{"compound": "the first intermediate in the aqueous oxidation of the Si-Si bond of Si(OH)3-SiH(SiH3)2 (a cluster model of silicon) by peracetic acid", "system": "3 further explicit waters, etchant at 1 mol/L, multistep oxidation; at this point: adduct", "method": "ωB97M-V/SMD//B3LYP-D4", "Wiberg bond index of the Si–Si bond to the leaving group": 0.81, "IAO net charge q(Si) of the central atom [e]": 1.54, "IAO charge on the leaving Si [e]": -0.08}
{"compound": "first intermediate in the aqueous cleavage of the Si-Si bond of SiH(SiH3)(OH)-SiH3 (a cluster model of silicon) by HF with H3O⁺", "system": "3 further explicit waters, etchant at 1 mol/L, its parts already together, associative path; at this point: adduct", "method": "ωB97M-V/SMD//B3LYP-D4", "Wiberg bond index of the Si–Si bond to the leaving group": 0.95, "IAO net charge q(Si) of the central atom [e]": 0.76, "IAO charge on the leaving Si [e]": 0.34, "Wiberg bond order (WBO) of the new silicon–fluorine bond": 0.30}